| compound | space group | case | method | remark | result | lab value |
|---|---|---|---|---|---|---|
| ordered K0.5Rb1.5AgSb | Pm | - | r2SCAN | - | atomic volume 37.1 A^3/atom | - |
| Pd | Fm-3m | +1.5% biaxial strain in the (111) plane | HSE06 | - | mean density of states in a window of roughly ±0.2 eV centred on E_F 1.464 states/eV per atom; Fermi velocity averaged over the Fermi surface 3.850 10⁵ m/s | - |
| stannite copper zinc tin sulfide | - | uniaxial [100] strain of +2.25% | HSE06 | - | calculated band gap 1.20 eV | - |
| Au3NbTe4 | P-43m | - | r2SCAN0 | - | calculated lowest direct band-gap energy E_dir 2.533 eV | - |
| Ta3VW4 | P4/mmm | - | r2SCAN | - | room-temperature resistivity 8.5 micro-ohm cm | - |
| NiPtCuAl | Pmmm | - | r2SCAN | - | calculated band gap 0.00 eV | - |
| ordered Ga0.25Al0.75P0.75Sb0.25 | Cm | ε = -3% along [010], all other strain components zero | HISS | - | calculated band gap 1.16 eV | - |
| Ca3GaO | Pm-3m | - | r2SCAN+rVV10 | - | atomic volume 21.7 A^3/atom | - |
| YGe3 | Pm-3m | - | PBEsol | doubtful | Fermi velocity averaged over the Fermi surface 7.385 10⁵ m/s | - |
| VTaCN | P31m | - | PBEsol | - | calculated band gap 0.00 eV | - |
| KBaAs | F-43m | - | PET-OMat-S+D3(BJ) (machine-learned potential) | - | polycrystalline longitudinal sound velocity 3.135 km s⁻¹; transverse acoustic velocity v_T in polycrystalline form 1.547 km s⁻¹; Θ_D (elastic) 152.6 K | - |
| ordered V3W0.5Mo0.5 | Amm2 | - | LDA | - | mean density of states in a window of roughly ±0.2 eV centred on E_F 1.365 states/eV per atom | - |
| Ag2TeI6 | R-3 | - | PET-OMat-S+D3(BJ) (machine-learned potential) | - | formation enthalpy -0.45 eV atom⁻¹ | - |
| Ge3S5Te | P31m | - | rVV10 | - | minimum optical phonon frequency ω_min at the Γ point (imaginary modes negative) 71.17 1/cm | - |
| CaLaPrZn | I4/mmm | - | HSE06 | - | mean density of states in a window of roughly ±0.2 eV centred on E_F 0.768 states/eV per atom; spin polarisation near the Fermi level 6.19 %; maximum local spin moment 2.080 μB | - |
| PbSnS3 | C2/m | - | HSE06 | - | D_calc 5.379 g/cm³; ⟨d_NN⟩ 2.565 Å; lattice parameter a 11.81 Å; cell length b 6.991 Å; cell parameter along the c axis 6.526 Å; conventional-cell β 104.6 degrees | PbSnS3 (orthorhombic, Pnma): density 5.96 g/cm³ |